Calculated properties

At the transition-state theory on r2SCAN+rVV10 level, the reaction Ge2H6 → GeH3* + GeH3* on amorphous HfO2 with 6.7 OH per nm² (1.19 nm² cell, gas at 10 Pa) (remark: this method missed its lab check on sticking probabilities; a lower path may exist; one patch of a glass that a learned potential made; the product can fall back, so it assumes a further step that takes 1 s; with estimated vibrations) shows a log10(r_net / s⁻¹) per site at 150 °C, competing reactions neglected of -13.4, a log10(r_net / s⁻¹) per site at 250 °C, competing reactions neglected of -13.4, a log10(r_net / s⁻¹) per site at 350 °C, competing reactions neglected of -13.3 and a log10(r_net / s⁻¹) per site at 450 °C, competing reactions neglected of -13.3. According to transition-state theory on HSE06-D3(BJ)//r2SCAN+rVV10, the reaction [C8H17O3P]H* + Hf(NMe2)4 → [C8H17O3P]Hf(NMe2)3* + HNMe2 (Hf(NMe2)4 = tetrakis(dimethylamido)hafnium) at a full inhibitor layer of octylphosphonic acid (bound by OctPO3H2 + OH* → PC8H18O3* + H2O; 4.1 per nm²) on amorphous SiO2 with 4.1 OH per 100 Å² of surface (1.45 nm² cell, gas at 10 Pa) (remark: not checked against measurements; a product has no bond to the surface, and might desorb; one patch of a glass that a learned potential made; other bonds change too; the slab has a lower form; with estimated vibrations) has a log10(r_net / s⁻¹) per site at 150 °C, competing reactions neglected of -23.6, a log10(r_net / s⁻¹) per site at 250 °C, competing reactions neglected of -20.2 and a log10(r_net / s⁻¹) per site at 350 °C, competing reactions neglected of -17.8. According to transition-state theory on optB88-vdW//r2SCAN+rVV10, the reaction [C2H5S]* + Hf(NMe2)4 → NMe2* + [C2H5S]Hf(NMe2)3 (Hf(NMe2)4 = tetrakis(dimethylamido)hafnium) at a full inhibitor layer of diethyl disulfide (bound by Et2S2 → 2 C2H5S*; 2.7 per nm²), less one molecule per cell, on clean W(110) (1.48 nm² cell, gas at 10 Pa) (remark: not checked against measurements; an unconfirmed saddle; with estimated vibrations) has a log10(r_net / s⁻¹) per site at 150 °C, competing reactions neglected of -7.8, a log10(r_net / s⁻¹) per site at 250 °C, competing reactions neglected of -5.8 and a log10(r_net / s⁻¹) per site at 350 °C, competing reactions neglected of -5.0. At the transition-state theory on r2SCAN+rVV10 level, the reaction Ru(acac)3 → Ru(acac)2* + acac* (Ru(acac)3 = tris(acetylacetonato)ruthenium) at a full inhibitor layer of aniline (bound by aniline → C6H6N* + ½ H2; 1.9 per nm²) on clean Ru(0001) (1.57 nm² cell, gas at 10 Pa) (remark: not checked against measurements; an unconfirmed saddle; the product can fall back, so it assumes a further step that takes 1 s; with estimated vibrations) shows a log10(r_net / s⁻¹) per site at 150 °C, competing reactions neglected of -13.2, a log10(r_net / s⁻¹) per site at 250 °C, competing reactions neglected of -14.2 and a log10(r_net / s⁻¹) per site at 350 °C, competing reactions neglected of -14.9. According to transition-state theory on rev-vdW-DF2//r2SCAN+rVV10, the reaction [C5H7O2]* + MoO2Cl2 → Cl* + [C5H7O2]MoO2Cl* at a full inhibitor layer of acetylacetone (enol) (bound by Hacac + OH* → C5H7O2* + H2O; 3.6 per nm²), less one molecule per cell, on amorphous Al2O3 with 7.2 OH per nm² (1.11 nm² cell, gas at 10 Pa) (remark: not checked against measurements; a surface atom is drawn up, over an unknown barrier; from a constrained structure, not a true saddle; one patch of a glass that a learned potential made; the product can fall back, so it assumes a further step that takes 1 s; the slab has a lower form; the top may be a constrained point on the way into the layer; with estimated vibrations) has a log10(r_net / s⁻¹) per site at 550 °C, competing reactions neglected of -13.9. At the transition-state theory on optB88-vdW//r2SCAN+rVV10 level, the reaction Mo(MeCp)(CO)2(NO) → O* + C8H7MoNO2* (Mo(MeCp)(CO)2(NO) = dicarbonyl(methylcyclopentadienyl)(nitrosyl)molybdenum) at a full inhibitor layer of aniline (bound by aniline → C6H6N* + ½ H2; 2.6 per nm²) on clean Mo(110) (1.54 nm² cell, gas at 10 Pa) (remark: not checked against measurements; a spectator ligand has slipped on or left its metal; other bonds change too; the inhibitors move aside, over an unknown barrier; the product can fall back, so it assumes a further step that takes 1 s; with estimated vibrations) shows a log10(r_net / s⁻¹) per site at 150 °C, competing reactions neglected of -1.6, a log10(r_net / s⁻¹) per site at 250 °C, competing reactions neglected of -3.5 and a log10(r_net / s⁻¹) per site at 350 °C, competing reactions neglected of -5.8. According to transition-state theory on rev-vdW-DF2//r2SCAN+rVV10, the reaction [C6H6N]* + ZnEt2 → Et* + [C6H6N]ZnEt (ZnEt2 = diethylzinc) at a full inhibitor layer of aniline (bound by aniline → C6H6N* + ½ H2; 4.5 per nm²) on clean TiN(100) surface (1.78 nm² cell, gas at 10 Pa) (remark: not checked against measurements; from a constrained structure, not a true saddle; with estimated vibrations) has a log10(r_net / s⁻¹) per site at 150 °C, competing reactions neglected of -22.2, a log10(r_net / s⁻¹) per site at 250 °C, competing reactions neglected of -17.9 and a log10(r_net / s⁻¹) per site at 350 °C, competing reactions neglected of -14.9. According to transition-state theory on rev-vdW-DF2//r2SCAN+rVV10, the reaction Ru(EtCp)2 → C14H17Ru* + H* (by C-H scission; Ru(EtCp)2 = bis(ethylcyclopentadienyl)ruthenium) at a full inhibitor layer of butylsilane (bound by SiH3(nBu) → SiC4H11* + ½ H2; 6.1 per nm²), less one molecule per cell, on clean Cu(111) (1.48 nm² cell, gas at 10 Pa) (remark: not checked against measurements; a product has no bond to the surface, and might desorb; an unconfirmed saddle; assumes that the H is carried off; with estimated vibrations) has a log10(r_net / s⁻¹) per site at 150 °C, competing reactions neglected of -26.2, a log10(r_net / s⁻¹) per site at 250 °C, competing reactions neglected of -21.3 and a log10(r_net / s⁻¹) per site at 350 °C, competing reactions neglected of -17.9. At the transition-state theory on HSE06-D3(BJ)//r2SCAN+rVV10 level, the reaction MoCl5 → MoCl4* + Cl* at a full inhibitor layer of acetic acid (bound by AcOH + OH* → C2H3O2* + H2O; 4.1 per nm²), less one molecule per cell, on OH-terminated a-MoO3 (4.1 OH/nm²) as a model for molybdenum native oxide (1.46 nm² cell, gas at 10 Pa) (remark: not checked against measurements; a product has no bond to the surface, and might desorb; a structure isn't fully relaxed; from a constrained structure, not a true saddle; its electronic state is in doubt; may be too low, as electrons probably enter the slab's coarsely sampled conduction band; one patch of a glass that a learned potential made; the product can fall back, so it assumes a further step that takes 1 s; the reference layer relaxed to a lower form; with estimated vibrations) shows a log10(r_net / s⁻¹) per site at 250 °C, competing reactions neglected of -2.7, a log10(r_net / s⁻¹) per site at 400 °C, competing reactions neglected of -5.2 and a log10(r_net / s⁻¹) per site at 550 °C, competing reactions neglected of -6.7. According to transition-state theory on optB88-vdW//r2SCAN+rVV10, the reaction Ru(acac)(CO)2* + H2 → RuH(CO)2* + Hacac on β-Si3N4(0001) with 6.0 OH and 6.0 NH per nm², carrying the product of O-H* + Ru(acac)2(CO)2 → O-Ru(acac)(CO)2* + Hacac (1.50 nm² cell, gas at 10 Pa) (remark: not checked against measurements; the precursor's own reaction is doubtful; the slab has a lower form) has a log10(r_net / s⁻¹) per site at 150 °C, competing reactions neglected of -4.1, a log10(r_net / s⁻¹) per site at 250 °C, competing reactions neglected of -2.7, a log10(r_net / s⁻¹) per site at 350 °C, competing reactions neglected of -1.9 and a log10(r_net / s⁻¹) per site at 450 °C, competing reactions neglected of -1.3. According to transition-state theory on rev-vdW-DF2//r2SCAN+rVV10, the reaction N-H* + MoO2Cl2 → N-MoOCl2(OH)* on θ-TaN(0001), with a full layer of NH in the places of the next N (0.89 nm² cell, gas at 10 Pa) (remark: this method missed its lab check on sticking probabilities; a structure isn't fully relaxed; crowded by its periodic images; its electronic state is in doubt; the adsorbed molecule is an ion; the product can fall back, so it assumes a further step that takes 1 s) has a log10(r_net / s⁻¹) per site at 150 °C, competing reactions neglected of -4.9, a log10(r_net / s⁻¹) per site at 250 °C, competing reactions neglected of -4.1, a log10(r_net / s⁻¹) per site at 350 °C, competing reactions neglected of -5.0 and a log10(r_net / s⁻¹) per site at 450 °C, competing reactions neglected of -6.1. At the transition-state theory on rev-vdW-DF2//r2SCAN+rVV10 level, the reaction RuCp2 → C10H9Ru* + H* (by C-H scission; RuCp2 = bis(cyclopentadienyl)ruthenium) on amorphous-like RuO2 layer on Ru(0001) with 3.8 surface OH per nm² (modelling Ru's native oxide) (1.57 nm² cell, gas at 10 Pa) (remark: this method missed its lab check on sticking probabilities; a higher saddle may lie on the way; a lower path may exist; its electronic state is in doubt; one patch of a glass that a learned potential made; the product can fall back, so it assumes a further step that takes 1 s; with estimated vibrations) shows a log10(r_net / s⁻¹) per site at 150 °C, competing reactions neglected of -13.0, a log10(r_net / s⁻¹) per site at 250 °C, competing reactions neglected of -13.0, a log10(r_net / s⁻¹) per site at 350 °C, competing reactions neglected of -13.2 and a log10(r_net / s⁻¹) per site at 450 °C, competing reactions neglected of -13.3. At the transition-state theory on optB88-vdW//r2SCAN+rVV10 level, the reaction O-H* + MoCl5 → O-MoCl4* + HCl at a full inhibitor layer of (dimethylamino)trimethylsilane (bound by SiMe3(NMe2) + H* → SiC3H9* + C2H7N; 2.3 per nm²) on rutile SnO2(110) terminated by 4.7 terminal and 4.7 bridging OH groups per nm² (1.29 nm² cell, gas at 10 Pa) (remark: not checked against measurements; a higher saddle may lie on the way; from a constrained structure, not a true saddle; sensitive to the slab's thickness; with estimated vibrations) shows a log10(r_net / s⁻¹) per site at 250 °C, competing reactions neglected of -16.2, a log10(r_net / s⁻¹) per site at 400 °C, competing reactions neglected of -12.8 and a log10(r_net / s⁻¹) per site at 550 °C, competing reactions neglected of -10.5. According to transition-state theory on optB88-vdW//r2SCAN+rVV10, the reaction O-H* + Hf(NMe2)4 → O-Hf(NMe2)3* + HNMe2 (Hf(NMe2)4 = tetrakis(dimethylamido)hafnium) at a full inhibitor layer of ethanol (bound by EtOH + OH* → C2H5O* + H2O; 5.7 per nm²), less one molecule per cell, on native cobalt oxide, modelled as wurtzite CoO(0001) with 5.7 bridging OH/nm² (1.40 nm² cell, gas at 10 Pa) (remark: not checked against measurements; this method nearly closes the oxide's gap; with estimated vibrations) has a log10(r_net / s⁻¹) per site at 150 °C, competing reactions neglected of -16.0, a log10(r_net / s⁻¹) per site at 250 °C, competing reactions neglected of -13.9 and a log10(r_net / s⁻¹) per site at 350 °C, competing reactions neglected of -12.5.